Calculated properties

With transition-state theory on optB88-vdW//r²SCAN+rVV10 (no better than guessing on published processes), we obtain for the initial uptake of (2,4-dimethylpentadienyl)(ethylcyclopentadienyl)ruthenium after the inhibitor aniline (100 Pa; a layer with a one-molecule gap in each cell wherever it stays) on bare TiN(100) vs. amorphous SiO2 (4.1 OH nm⁻²) (precursor pressure of 10 Pa) (remark: r2SCAN+rVV10 missed its lab check on sticking probabilities; first steps on ideal surfaces, not a film's selectivity; one patch of a glass that a learned potential made; the slab has a lower form; this approach missed its lab check on selectivity; uptake on SiO2 is rough; uptake on TiN(100) is rough) a log10 of the uptake rate on TiN(100) over that on SiO2 (250 °C) of -33.1 and a log10 of the uptake rate on TiN(100) over that on SiO2 (350 °C) of -28.8.